With HSE06@PBE, we obtain for K6ZnTe4 (P63mc) a calculated smallest direct gap of 2.290 eV.
In experiments on CdTe (sphalerite, F-43m), the band gap is 1.5 eV (at Γ). Calculations on cinnabar CdTe (P3121) with DFT-LDA (remark: doubtful: the gap is so narrow that the bands may be crossed or inverted) yield a calculated smallest direct gap of 0.181 eV.